DFT results

| Formula | Space group | System | Theory | Remark | Calculated widest gap near the Fermi level [eV] | Calculated gap between filled and empty levels [eV] |
|---|---|---|---|---|---|---|
| GeSi13 | R3m | neutral Ge-on-Si antisite (site 7 of 13), 42-atom cell | HSEsol | doubtful: the k-points may have missed a band edge, or a crossing of bands | 1.186 | 1.186 |
| GaAlPSb | Pmm2 | - | PBE0@PBE | - | 1.437 | 1.437 |